DFT results

| Crystal | Space group | Case | Method | Remark | Formation energy [eV] |
|---|---|---|---|---|---|
| NbCoAl5 | P4/mmm | neutral Co vacancy, 28-atom cell, from the pure elements | r2SCAN+rVV10 | - | 1.92 |
| CdZn3Se2Te2 | Pmm2 | neutral Cd vacancy, 32-atom cell, from the pure elements | r²SCAN | - | 2.56 |
| trigonal In2PAs | P3m1 | neutral arsenic vacancy, 36 atoms per supercell, pure elements as reference | GGA-PBEsol | doubtful | 2.05 |
| monoclinic Hf2S3Se | Pm | neutral hafnium self-interstitial, 24 atoms per supercell, pure elements as reference | r2SCAN+D3(BJ)-ATM | - | -0.85 |